crystal	case	theory	distance from the C atom to its nearest neighbour, S (charge +2) [Å]	displacement of the C atom from the lattice site (charge +2) [Å]	distance from the C atom to its nearest neighbour, S (charge +1) [Å]	displacement of the C atom from the lattice site (charge +1) [Å]	distance from the C atom to its nearest neighbour, S (charge 0) [Å]	displacement of the C atom from the lattice site (charge 0) [Å]
greenockite (CdS)	C replacing Cd (CCd)	r²SCAN+rVV10	1.72	0.96	1.76	0.87	1.76	0.94